{"formula": "NiCu₂Zn₃", "sg": "No. 164", "xc": "r2SCAN", "remark": "metallic, and in good metals electrons carry most of the heat", "B/G": 3.85, "P-wave velocity VP [km/s]": 4.75, "transverse acoustic velocity [km/s]": 2.09, "mean sound speed [km/s]": 2.36, "Debye characteristic temperature [K]": 305, "minimum lattice thermal conductivity κ_min [W m-1 K-1]": 0.94}
{"formula": "Ca₃Ni₂Cu₂P₄", "sg": "No. 164", "xc": "r2SCAN", "remark": "metallic, and in good metals electrons carry most of the heat", "B/G": 1.63, "P-wave velocity VP [km/s]": 6.21, "transverse acoustic velocity [km/s]": 3.60, "mean sound speed [km/s]": 4.00, "Debye characteristic temperature [K]": 460, "minimum lattice thermal conductivity κ_min [W m-1 K-1]": 1.1}
{"formula": "Nb₂Pt₉Cu", "sg": "No. 123", "xc": "r2SCAN", "remark": "metallic, and in good metals electrons carry most of the heat", "B/G": 2.60, "P-wave velocity VP [km/s]": 4.61, "transverse acoustic velocity [km/s]": 2.33, "mean sound speed [km/s]": 2.61, "Debye characteristic temperature [K]": 313, "minimum lattice thermal conductivity κ_min [W m-1 K-1]": 0.84}
{"formula": "Sc₂RhSi₃", "sg": "No. 194", "xc": "r2SCAN", "remark": "metallic, and in good metals electrons carry most of the heat", "B/G": 1.70, "P-wave velocity VP [km/s]": 6.95, "transverse acoustic velocity [km/s]": 3.99, "mean sound speed [km/s]": 4.43, "Debye characteristic temperature [K]": 515, "minimum lattice thermal conductivity κ_min [W m-1 K-1]": 1.3}
{"formula": "Al₂C", "sg": "No. 194", "xc": "r2SCAN", "B/G": 1.29, "P-wave velocity VP [km/s]": 9.79, "transverse acoustic velocity [km/s]": 6.05, "mean sound speed [km/s]": 6.67, "Debye characteristic temperature [K]": 842, "minimum lattice thermal conductivity κ_min [W m-1 K-1]": 2.2}
{"formula": "TiTaMn₂", "sg": "No. 225", "xc": "r2SCAN", "remark": "metallic, and in good metals electrons carry most of the heat", "B/G": 2.39, "P-wave velocity VP [km/s]": 5.54, "transverse acoustic velocity [km/s]": 2.87, "mean sound speed [km/s]": 3.21, "Debye characteristic temperature [K]": 401, "minimum lattice thermal conductivity κ_min [W m-1 K-1]": 1.1}
{"formula": "CaScZn₂", "sg": "No. 123", "xc": "r2SCAN", "remark": "metallic, and in good metals electrons carry most of the heat", "B/G": 1.50, "P-wave velocity VP [km/s]": 4.95, "transverse acoustic velocity [km/s]": 2.95, "mean sound speed [km/s]": 3.26, "Debye characteristic temperature [K]": 351, "minimum lattice thermal conductivity κ_min [W m-1 K-1]": 0.79}
{"formula": "C₁₃H₁₆BNO₂", "sg": "No. 15", "xc": "r2SCAN+rVV10", "B/G": 2.47, "P-wave velocity VP [km/s]": 3.23, "transverse acoustic velocity [km/s]": 1.66, "mean sound speed [km/s]": 1.86, "Debye characteristic temperature [K]": 262, "minimum lattice thermal conductivity κ_min [W m-1 K-1]": 0.82}
{"formula": "Na₃TiCl₆", "sg": "No. 14", "xc": "r2SCAN+U", "B/G": 2.10, "P-wave velocity VP [km/s]": 4.16, "transverse acoustic velocity [km/s]": 2.25, "mean sound speed [km/s]": 2.51, "Debye characteristic temperature [K]": 262, "minimum lattice thermal conductivity κ_min [W m-1 K-1]": 0.60}
{"formula": "VMoO₂", "sg": "No. 7", "xc": "r2SCAN+U", "B/G": 2.31, "P-wave velocity VP [km/s]": 6.40, "transverse acoustic velocity [km/s]": 3.36, "mean sound speed [km/s]": 3.75, "Debye characteristic temperature [K]": 480, "minimum lattice thermal conductivity κ_min [W m-1 K-1]": 1.3}
{"formula": "LaNi2Ga3", "sg": "Cmcm", "xc": "r2SCAN", "remark": "metallic, and in good metals electrons carry most of the heat", "B/G": 2.00, "P-wave velocity VP [km/s]": 4.86, "transverse acoustic velocity [km/s]": 2.66, "mean sound speed [km/s]": 2.97, "Debye characteristic temperature [K]": 346, "minimum lattice thermal conductivity κ_min [W m-1 K-1]": 0.87}
{"formula": "Au₃AlBi₂", "sg": "No. 6", "xc": "r2SCAN", "remark": "metallic, and in good metals electrons carry most of the heat", "B/G": 3.64, "P-wave velocity VP [km/s]": 2.85, "transverse acoustic velocity [km/s]": 1.28, "mean sound speed [km/s]": 1.44, "Debye characteristic temperature [K]": 153, "minimum lattice thermal conductivity κ_min [W m-1 K-1]": 0.38}
{"formula": "Y5NbRu6", "sg": "Immm", "xc": "r2SCAN", "remark": "metallic, and in good metals electrons carry most of the heat", "B/G": 2.28, "P-wave velocity VP [km/s]": 5.02, "transverse acoustic velocity [km/s]": 2.64, "mean sound speed [km/s]": 2.95, "Debye characteristic temperature [K]": 330, "minimum lattice thermal conductivity κ_min [W m-1 K-1]": 0.81}
{"formula": "Zr(C₂O₄)(OH)₂", "sg": "No. 15", "xc": "r2SCAN", "B/G": 2.18, "P-wave velocity VP [km/s]": 5.65, "transverse acoustic velocity [km/s]": 3.02, "mean sound speed [km/s]": 3.37, "Debye characteristic temperature [K]": 463, "minimum lattice thermal conductivity κ_min [W m-1 K-1]": 1.4}
{"formula": "Tl₂Mn(H₂P₂O₇)₂·2H₂O", "sg": "No. 2", "xc": "r2SCAN+U", "B/G": 2.14, "P-wave velocity VP [km/s]": 3.17, "transverse acoustic velocity [km/s]": 1.70, "mean sound speed [km/s]": 1.90, "Debye characteristic temperature [K]": 245, "minimum lattice thermal conductivity κ_min [W m-1 K-1]": 0.69}
{"formula": "NiFe₃V₂(PO₄)₆", "sg": "No. 1", "xc": "r2SCAN+U", "B/G": 3.88, "P-wave velocity VP [km/s]": 7.66, "transverse acoustic velocity [km/s]": 3.35, "mean sound speed [km/s]": 3.79, "Debye characteristic temperature [K]": 496, "minimum lattice thermal conductivity κ_min [W m-1 K-1]": 1.6}
{"formula": "Ag₄AuZn₄", "sg": "No. 139", "xc": "r2SCAN", "remark": "metallic, and in good metals electrons carry most of the heat", "B/G": 5.08, "P-wave velocity VP [km/s]": 3.64, "transverse acoustic velocity [km/s]": 1.44, "mean sound speed [km/s]": 1.63, "Debye characteristic temperature [K]": 194, "minimum lattice thermal conductivity κ_min [W m-1 K-1]": 0.58}
{"formula": "Ba₂SrLaSe₄", "sg": "No. 10", "xc": "r2SCAN+rVV10", "remark": "metallic, and in good metals electrons carry most of the heat", "B/G": 1.74, "P-wave velocity VP [km/s]": 4.10, "transverse acoustic velocity [km/s]": 2.34, "mean sound speed [km/s]": 2.60, "Debye characteristic temperature [K]": 243, "minimum lattice thermal conductivity κ_min [W m-1 K-1]": 0.48}
{"formula": "CaScAu₄Zn₂", "sg": "No. 166", "xc": "r2SCAN", "remark": "metallic, and in good metals electrons carry most of the heat", "B/G": 3.21, "P-wave velocity VP [km/s]": 3.09, "transverse acoustic velocity [km/s]": 1.45, "mean sound speed [km/s]": 1.63, "Debye characteristic temperature [K]": 182, "minimum lattice thermal conductivity κ_min [W m-1 K-1]": 0.47}
{"formula": "In2TaNb2S6", "sg": "R32", "xc": "r2SCAN+rVV10", "remark": "metallic, and in good metals electrons carry most of the heat", "B/G": 1.26, "P-wave velocity VP [km/s]": 3.76, "transverse acoustic velocity [km/s]": 2.33, "mean sound speed [km/s]": 2.57, "Debye characteristic temperature [K]": 275, "minimum lattice thermal conductivity κ_min [W m-1 K-1]": 0.60}
{"formula": "YMgPt", "sg": "Pnma", "xc": "r2SCAN", "remark": "metallic, and in good metals electrons carry most of the heat", "B/G": 2.87, "P-wave velocity VP [km/s]": 4.06, "transverse acoustic velocity [km/s]": 1.98, "mean sound speed [km/s]": 2.23, "Debye characteristic temperature [K]": 239, "minimum lattice thermal conductivity κ_min [W m-1 K-1]": 0.58}
{"formula": "Zr₅NbZn₄", "sg": "No. 123", "xc": "r2SCAN", "remark": "metallic, and in good metals electrons carry most of the heat", "B/G": 2.93, "P-wave velocity VP [km/s]": 4.79, "transverse acoustic velocity [km/s]": 2.32, "mean sound speed [km/s]": 2.61, "Debye characteristic temperature [K]": 292, "minimum lattice thermal conductivity κ_min [W m-1 K-1]": 0.74}
{"formula": "HoPS₄", "sg": "No. 142", "xc": "r2SCAN", "B/G": 1.78, "P-wave velocity VP [km/s]": 4.52, "transverse acoustic velocity [km/s]": 2.56, "mean sound speed [km/s]": 2.85, "Debye characteristic temperature [K]": 300, "minimum lattice thermal conductivity κ_min [W m-1 K-1]": 0.67}
{"formula": "AgSb(PO₄)₂", "sg": "No. 147", "xc": "r2SCAN", "B/G": 1.47, "P-wave velocity VP [km/s]": 4.07, "transverse acoustic velocity [km/s]": 2.43, "mean sound speed [km/s]": 2.69, "Debye characteristic temperature [K]": 344, "minimum lattice thermal conductivity κ_min [W m-1 K-1]": 0.92}